Computed values

| Crystal | Space group | Functional | Remark | ΔE_mix vs. Pm-3m Ti4N and Pm-3m V4N [meV per atom] |
|---|---|---|---|---|
| tetragonal Ti2V2N | P4/mmm | HISS | doubtful: the cell and its end members may not have kept one structure | -65.17 |